First-principles data

Q: What does r2SCAN+rVV10 give for a Cl atom (bonded to 2 F, and to O of the surface) of intact adsorbed ClF3 on hydroxylated anatase TiO₂(001) slab with 4.7 terminally bound OH per nm² of surface (adsorption density 0.78 nm⁻²) (remark: the real surface's full reconstruction is left out; partly dissociated, with a bond stretched by over 18%)?
A: The shortest Cl–F bond length is 1.74 angstrom, the largest bond length d(Cl–F) is 1.79 angstrom, the interatomic distance of the Cl-O bond (adsorbate to substrate) is 1.77 angstrom and the vertical distance above the highest heavy atom of the adsorbate-free surface is 0.6 angstrom.